tetragonal cesium lithium barium chloride CsLi₂BaCl₅ in P4/mmm, No. 123 was studied in r²SCAN+rVV10, where its effective mass of conduction electrons within the a–b plane equals 0.85 m_0 and its m_e*[001] equals 1.2 m_0.

monoclinic bismuth copper oxide BiCuO₂ in C2/m, No. 12 was studied in HSE, where its calculated E_g equals 2.06 eV.

Within r²SCAN+rVV10 shifted to the HSE06 gap, PtPS in Pbcn is found to have a static refractive index n(0) of 3.13, an optical dielectric constant of 9.79, a real refractive index (589 nm) of 3.46, a Δn (long-wavelength limit) of 0.465, an optical anisotropy Δn (589 nm) of 0.479 and an energy at which direct absorption first reaches 1 per micrometre of 2.67 eV.

orthorhombic intermetallic Fe₃Ni₄Rh in Pmma, No. 51 was studied in r²SCAN, where its electric field gradient V_zz at Rh equals -2.92 ×10²¹ V/m² and its asymmetry parameter of the electric field gradient at Rh equals 0.46.